Calculated properties

Formula & Symmetry & Case & Theory & Remark & Result \\
\hline
ordered GaAs0.5Sb0.5 & P1, no. 1 & V_Sb⁰ center (site 1 of 4), 48-atom cell, from the pure elements & DFT-PBEsol & doubtful & E_f 2.31 eV \\
LaPt & - & (110) thin film, about 13 Å thick & BLYP & - & D(E) averaged from about 0.2 eV below to about 0.2 eV above EF 0.591 states/eV per atom \\
ordered PbSe0.5Te0.5 & Pm, no. 6 & Bi_Te center (site 3 of 3), 1 in 6 & DFT-r2SCAN & - & ΔE_sub 1.60 eV \\
ordered MgGa4.5Al0.5 & P4/mmm, no. 123 & Si_Ga center (site 1 of 4), 1 in 18 & DFT (LDA) & doubtful: it includes the strain energy of another functional's geometry & ΔE_sub 0.56 eV \\
W4C3 & I4/mmm, no. 139 & Si_C center (site 2 of 2), 1 in 15 & DFT-r2SCAN & - & ΔE_sub 3.33 eV \\
Ta4Mo3 & R3m & Nb substituting for Mo (next to 1 Mo and 7 Ta), 1 in 12 & DFT-HSE06 & doubtful: it includes the strain energy of another functional's geometry & ΔE_sub 0.43 eV \\
YNi2Ga & R-3m, no. 166 & - & AM05 & doubtful: it includes the strain energy of another functional's geometry & E_form -0.50 eV/atom \\
TaZrS4 & P2/m, no. 10 & Ta_i⁰ center, 24-atom cell, from the pure elements & DFT (LDA) & doubtful: it includes the strain energy of another functional's geometry & E_f -0.81 eV \\
ordered CdSe0.25S0.25Te0.5 & I-4, no. 82 & - & DFT-HSE06 & - & E_form -0.65 eV/atom \\
Ru3Ni3GeSi2 & P-62m, no. 189 & - & PET-OMat-S (machine-learned potential) & - & E_form -0.39 eV/atom \\
HfZr3N2 & P-3m1 & neutral N vacancy (next to 6 Zr), 36-atom cell, from the pure elements & DFT-r2SCAN & - & E_f 4.11 eV \\
Nb2Cr & I4/mmm & neutral O interstitial, 27-atom cell & MVS & - & D(E) averaged from about 0.4 eV below to about 0.4 eV above EF 0.968 states/eV per atom \\